Computed values

| crystal | space group | case | functional | remark | orientationally averaged effective hole mass (harmonic average) [m0] | lab value |
|---|---|---|---|---|---|---|
| Ga3AlO6 | R3 | +1.6% biaxial strain in the (0001) plane | PBE | - | 1.687 | - |
| GaCsF<sub>4</sub> | I-4m2, no. 119 | - | RPBE | - | 6.918 | - |
| moschelite (HgI) | I4/mmm | -0.75% uniaxial strain along [100] | r²SCAN+D3(BJ) | doubtful | 0.581 | - |
| polar orthorhombic zirconium oxide | - | +1% isotropic strain within the (001) plane | LDA | - | 1.868 | - |
| La3AlO6 | R-3 | - | PBE | doubtful | 2.453 | - |
| NbSI<sub>2</sub> | - | two-dimensional (2D) nanosheet | AM05 | doubtful | 4.502 | - |
| Al<sub>3</sub>Sc<sub>3</sub>In<sub>2</sub>N<sub>8</sub> | Pm, no. 6 | - | PBE | - | 0.679 | - |
| cubic perovskite BZO | - | uniaxially strained by +2.25% along [001], zero transverse strain | PBEsol | doubtful | 1.226 | - |
| ZrTiCa<sub>2</sub>O<sub>6</sub> | P4/mmm, no. 123 | external pressure of 8 GPa | PBEsol | doubtful | 1.214 | - |
| InAl3N4 | Pm | - | PBEsol | - | 0.675 | - |
| GaBi<sub>2</sub>ScO<sub>6</sub> | R-3, no. 148 | -1% isotropic strain within the (0001) plane | r2SCAN | - | 1.642 | - |
| wurtzite cadmium(II) sulfide | - | - | rVV10 | - | 0.274 | hole mass 0.8 m_e (300 K) |